According to HSE06, Al3Pu (Pm-3m) (remark: not the ground state) has an atomic volume of 19 Å³ per atom.